[r²SCAN+U and HSE06] triclinic Co1 Mo1 O6 Sr2 (P-1, triclinic): strongest infrared line = 597 cm-1, strongest infrared line's intensity = 1659 km/mol, total infrared intensity = 11684 km/mol, highest polar longitudinal frequency = 763 cm-1
[r2SCAN] rhombohedral Ba2 Hf1 N6 P2 (R-3m, rhombohedral): strongest infrared line = 1090 cm-1, strongest infrared line's intensity = 9659 km/mol, total infrared intensity = 15912 km/mol, highest polar longitudinal frequency = 1206 cm-1
[r²SCAN+rVV10 and r²SCAN] cubic Br2 Hg3 Te2 (I213, cubic): strongest infrared line = 83 cm-1, strongest infrared line's intensity = 150 km/mol, total infrared intensity = 560 km/mol, highest polar longitudinal frequency = 183 cm-1
[r2SCAN] Y5ScN6 (C2/m): strongest infrared line = 117 cm-1, strongest infrared line's intensity = 4339 km/mol, total infrared intensity = 27099 km/mol, highest polar longitudinal frequency = 575 cm-1
[r2SCAN] monoclinic As2 O8 Pb3 (P21/c, monoclinic): strongest infrared line = 723 cm-1, strongest infrared line's intensity = 1376 km/mol, total infrared intensity = 9392 km/mol, highest polar longitudinal frequency = 881 cm-1
[r²SCAN and HSE06] trigonal Ir1 La1 O6 Y1 (P-31c, trigonal): strongest infrared line = 531 cm-1, strongest infrared line's intensity = 2752 km/mol, total infrared intensity = 11794 km/mol, highest polar longitudinal frequency = 706 cm-1
[r2SCAN] triclinic Lu3 O12 Y5 (P1, triclinic): strongest infrared line = 287 cm-1, strongest infrared line's intensity = 2001 km/mol, total infrared intensity = 16026 km/mol, highest polar longitudinal frequency = 622 cm-1
[r²SCAN+U and HSE06] orthorhombic Cl1 O4 P1 U1 (Cmcm, orthorhombic): strongest infrared line = 1091 cm-1, strongest infrared line's intensity = 1858 km/mol, total infrared intensity = 7415 km/mol, highest polar longitudinal frequency = 1215 cm-1
[r2SCAN] orthorhombic Ca1 Ge1 S2 (Pmc21, orthorhombic): strongest infrared line = 142 cm-1, strongest infrared line's intensity = 1058 km/mol, total infrared intensity = 2418 km/mol, highest polar longitudinal frequency = 370 cm-1
[r²SCAN+rVV10 and r²SCAN] Th3P4-type Th3As4: strongest infrared line = 158 cm-1, strongest infrared line's intensity = 2128 km/mol, total infrared intensity = 3362 km/mol, highest polar longitudinal frequency = 202 cm-1
[r²SCAN and HSE06] orthorhombic Cu1 F4 K2 (Cmce, orthorhombic): strongest infrared line = 416 cm-1, strongest infrared line's intensity = 272 km/mol, total infrared intensity = 1179 km/mol, highest polar longitudinal frequency = 526 cm-1
[r²SCAN+rVV10 and r²SCAN] tetragonal Br1 Lu1 O1 (P4/nmm, tetragonal): strongest infrared line = 397 cm-1, strongest infrared line's intensity = 1074 km/mol, total infrared intensity = 1458 km/mol, highest polar longitudinal frequency = 599 cm-1